Computed values

At the DFT-r2SCAN level, an H atom in an interstitial position near the boundary between nitrided SiO2 and 4H-SiC polar faces (interface 2: nitrided SiO2/4H-SiC(000-1), C face, depth into amorphous SiO2: 0.2 Å, bonded neighbors: 1 N (charge +1), 1 C (charge -1)) (remark: one site in one model; a metastable level in HSE06; includes a wider rearrangement of the stack; its rebonding leaves an atom further out short of a bond; the same calculation in HSE06 missed its lab check) shows a trap energy ET − EV for the +1/0 transition, with EV of 4H-SiC of 1.04 eV and a trap energy ET − EV for the 0/-1 transition, with EV of 4H-SiC of 1.18 eV.